Simulation summary

## R-3m TlBiS2(0001) on I-42d CuInSe2(101)
r2SCAN+rVV10 with HSE06 band edges results
valence-band edge of TlBiS₂ above that of CuInSe₂: 0.965 eV
conduction-band edge of TlBiS₂ above that of CuInSe₂: 0.620 eV

## Pnma SnS(100) on Pnnm InS(010), fit 2
r2SCAN+rVV10 results
work of separation W_sep: 0.264 J m-2
minimum distance across the interface d_min: 3.32 angstrom
interface dipole: -0.529 eV

## MnGa(101) [P4/mmm] deposited on CaBr₂(110) [Pnnm]
r2SCAN+rVV10 results
remark: this method failed a lab check: work of separation
work of separation W_sep: 0.289 J m-2

## Fddd TiSi2(001) on Immm Sr2PdO3(001)
r2SCAN+rVV10 with HSE06 band edges results
remark: this method failed a lab check: a barrier's change between two metals on one substrate
Schottky barrier height for electrons: 0.581 eV
Schottky barrier height for holes: 1.45 eV

## P63/mmc PdTe(10-10) on Pm-3m NbRh3(100)
r2SCAN+rVV10 results
work of separation W_sep: 2.75 J m-2
minimum distance across the interface d_min: 2.58 angstrom
work function difference (PdTe minus NbRh₃): 0.0298 eV

## forsterite (Mg2SiO4) (Pnma)
HSE06 with spin-orbit coupling where it matters, over all directions results
me*: 0.43 mₑ

## AlSb(110) [F4̄3m] deposited on Ag₃AsS₃(112̄0) [R3c]
r2SCAN+rVV10 results
work of separation W_sep: 0.763 J m-2
minimum distance across the interface d_min: 2.30 angstrom
interface dipole: 0.342 eV

## EuIr₂As₂ (P4/nmm, No. 129)
r2SCAN results
elastic shear modulus: 58 GPa
modulus of elasticity: 155 GPa

## Imma BaAg2(011) on C2/c Y2SiO5(10-1)
r2SCAN+rVV10 results
minimum distance across the interface d_min: 2.59 angstrom
interface dipole: -0.973 eV

## Fe₈Co₂Ga (C2/m, No. 12), (111̄) surface plane
r2SCAN results
E_vac − EF: 3.86 eV

## interface of ZnSe with AlAs grown on Ge(110)
HSE06 with spin–orbit coupling results
remark: this method failed a lab check: barrier for electrons
conduction-band edge of AlAs above that of ZnSe: 0.175 eV

## PtP₂(100) [Pa3̄] on top of MoSe₂(0001) [P6₃/mmc]
r2SCAN+rVV10 with HSE06 band edges results
valence-band edge of PtP₂ above that of MoSe₂: -0.538 eV
conduction-band edge of PtP₂ above that of MoSe₂: -0.182 eV

## Cmc21 Sr2Nb2O7(010) on I-42d CuGaSe2(110)
r2SCAN+rVV10 results
work of separation W_sep: 0.797 J m-2
minimum distance across the interface d_min: 1.95 angstrom
interface dipole: -1.17 eV

## PtO₂(100) [Pnnm] contacted by NbGa₃(001) [I4/mmm]
r2SCAN+rVV10 with HSE06 band edges results
remark: this method failed a lab check: a barrier's change between two metals on one substrate
Schottky barrier height for electrons: 0.982 eV
Schottky barrier height for holes: 1.13 eV

## LaBO₃(101) [Pnma] on top of Bi₄Si₃O₁₂(100) [I4̄3d]
r2SCAN+rVV10 with HSE06 band edges results
valence-band edge of LaBO₃ above that of Bi₄Si₃O₁₂: -0.287 eV
conduction-band edge of LaBO₃ above that of Bi₄Si₃O₁₂: 1.61 eV

## Ge/Si0.0625Ge0.8125Sn0.125 on Si0.1875Ge0.8125(001)
HSE06 with spin–orbit coupling results
conduction-band edge of Si₀.₀₆₂₅Ge₀.₈₁₂₅Sn₀.₁₂₅ above that of Ge: -0.0602 eV
valence-band edge of Ge above that of Si₀.₀₆₂₅Ge₀.₈₁₂₅Sn₀.₁₂₅: -0.193 eV
calculated band gap Eg of Ge: 0.710 eV
calculated band gap Eg of Si₀.₀₆₂₅Ge₀.₈₁₂₅Sn₀.₁₂₅: 0.456 eV